Computed values

Sr8Ca (I4/mmm) by DFT-r2SCAN => computed band gap 0.00 eV